First-principles data

An O–O defect pair (O_i–O_i) in diamond-cubic Ge (Fd-3m, no. 227) (defect charge 0, Cs point symmetry, lattice constants taken from experiment) was studied in DFT (PBEsol), where its ⟨d(O–Ge)⟩ (other O of the defect pair, 2 neighbors, 64-site cell, 1 k-point) equals 1.804 Å and its mean O–Ge distance (one O of the defect pair to 2 Ge neighbours, 64-site cell, 1 k-point) equals 1.801 Å.